DFT results

quartz (silica) (No. 154), F–Ge complex (F_i–Ge_Si), most stable configuration of each charge state | DD-r2SCAN (remark: not checked against measurements) | lowest principal value of the elastic dipole (positive if it expands the crystal) (charge -1, Fermi level at the valence band top): 0.7 eV | middle principal value of the elastic dipole (positive if it expands the crystal) (charge -1, Fermi level at the valence band top): 5.8 eV | highest principal value of the elastic dipole (positive if it expands the crystal) (charge -1, Fermi level at the valence band top): 9.3 eV
4H-SiC (P63mc), Be on Si's site next to Be on Si's site, in its lowest form at each charge | hybrid DFT (HSE06) (remark: not checked against measurements) | lowest principal value of the elastic dipole (positive if it expands the crystal) (charge -1, Fermi level at the valence band top): -5.4 eV | middle principal value of the elastic dipole (positive if it expands the crystal) (charge -1, Fermi level at the valence band top): -1.3 eV | highest principal value of the elastic dipole (positive if it expands the crystal) (charge -1, Fermi level at the valence band top): 5.6 eV
wurtzite gallium nitride, Mg–Fe complex (Mg_Ga–Fe_Ga), most stable configuration of each charge state | hybrid DFT (HSE06) (remark: not checked against measurements) | lowest principal value of the elastic dipole (positive if it expands the crystal) (charge 0): -0.2 eV | middle principal value of the elastic dipole (positive if it expands the crystal) (charge 0): 4.8 eV | highest principal value of the elastic dipole (positive if it expands the crystal) (charge 0): 6.0 eV
c-silicon, Se–In complex (Se_Si–In_Si), most stable configuration of each charge state | hybrid DFT (HSE06) | lowest principal value of the elastic dipole (positive if it expands the crystal) (charge 0): 5.7 eV | middle principal value of the elastic dipole (positive if it expands the crystal) (charge 0): 11.1 eV | highest principal value of the elastic dipole (positive if it expands the crystal) (charge 0): 11.1 eV